hybrid DFT (HSE06) run on wurtzite AlN, As_N, net spin 1 μB at charge +3 and 2 μB at charge +2 (remark: the spin is unsure; a lower electronic state was found; such values missed their lab check) finished: relaxation energy (charge +3, from the geometry of charge +2) = 1.06 eV, relaxation energy (charge +2, from the geometry of charge +3) = 2.67 eV
DFT (r2SCAN) run on amorphous In-Ga-Zn oxide (In:Ga:Zn = 1:1:2), O atom (bonded to 2 In and 2 Ga; to 1 In and 2 Ga without the defect; 3.05 Å from the defect) at an O vacancy (charge +2; the missing O was bonded to 1 In and 2 Zn; nearest metals Zn at 2.0 Å, Zn at 2.4 Å, In at 2.7 Å, Ga at 3.1 Å and Ga at 3.5 Å) (remark: such values missed their lab check; a learned potential made the glass) finished: quadrupole coupling C_Q of ¹⁷O = -3.64 MHz, field-gradient asymmetry η = 0.56
ωB97M-V/C-PCM//B3LYP-D4 run on Zr(OH)3-NH2 + HCl reaction in water (Zr–N cleavage, cluster model of an oxidized Zr nitride surface), 3 further explicit waters, etchant at 1 mol/L, its parts already together, a path on which the metal first binds the new group (remark: this method missed its lab check; includes the metal's uptake of water; the metal may hold too few waters) finished: Gibbs energy of the second transition state relative to the separated reactants (Zr-O forms and Zr-N breaks, 25 °C) = -135.2 kJ/mol
DFT-PBEsol run on zinc-blende ZnS(110), with one H2S for each top Zn, a third of them split into SH and H, band of the torsion of SH bonded to Zn (mixed with the torsion of SH2 bonded to Zn; one mode per cell) at the reacting site before the step S-H* + MoO2Cl2 → S-MoO2Cl* + HCl, 1.2 nm² cell (remark: not checked against measurements; less sure, as it couples to atoms that were held; rough, from few k-points) finished: infrared intensity (per cell, summed over both in-plane directions) = 46 km/mol